- Tl3HoSe3 (space group P21/m), neutral Tl monovacancy (VTl), in the thallium-rich limit: r2SCAN+rVV10 formation energy 1.37 eV